First-principles data

V₆Sr₈O₁₉ (001) (space group C2/m, monoclinic)
functional: DFT (r2SCAN)
surface formation energy: 0.99 J m-2

Sn₈ZrMg₁₆Ge₇P₃₂ (211) (space group I4̄, tetragonal)
functional: DFT (r2SCAN)
remark: may be polar
surface formation energy: 0.88 J m-2